Computed values

Calculations on O migration by the interstitial mechanism in NbC (space group Fm-3m) (at rest O takes a site of C and pushes that atom out, under 1 bar each of H2O and H2, as if the solution stayed dilute and no compound formed) with r2SCAN + harmonic transition-state theory (remark: not checked against measurements; the defect's cell may have distorted, which slightly raises its energy; reaching this path from the most stable site may cost more) yield a log₁₀ of the permeability Φ (atoms m⁻¹ s⁻¹) at 100 °C of -47.5, a log₁₀ of the permeability Φ (atoms m⁻¹ s⁻¹) at 400 °C of -17.2 and a log₁₀ of the permeability Φ (atoms m⁻¹ s⁻¹) at 800 °C of -3.0.